Calculated properties

At the optB88-vdW//rev-vdW-DF2 level, the surface step MoHO2Cl* + H* → MoO2Cl* + H2* on the (110) face of molybdenum (remark: the same calculation in rev-vdW-DF2 missed its lab check) shows a barrier height from the separately adsorbed reactants of 1.27 eV.
At the RPBE//rev-vdW-DF2 level, the reaction Ru(C2H5)Cp(CO)2* + O* → Ru(cyclo[CCHCHCHCH])(C2H5)(CO)2* + OH* on Ru(0001) precovered with 5.0 O per nm² (cell cross-section 1.59 nm^2) shows a barrier height from the separately adsorbed reactants of 1.06 eV.
According to RPBE//rev-vdW-DF2, H transfer from adsorbed HCOOH to adsorbed acac, giving Hacac* + HCOO*, on Rh(211) (Hacac: acetylacetone (enol), acac: acetylacetonate) (remark: the saddle has no imaginary mode on a rigid slab; the barrier may be too low, as DFT didn't follow the whole path; the saddle is mainly another motion than the bond's breaking) has a barrier height from the separately adsorbed reactants of 0.31 eV.
At the optB88-vdW//rev-vdW-DF2 level, the BF* + H* -> HF* + B* step on the Ir(111) slab (remark: the same calculation in rev-vdW-DF2 missed its lab check; the saddle is only one stage's, and another may be higher; DFT didn't follow the whole path) shows a barrier height from the separately adsorbed reactants of 2.30 eV.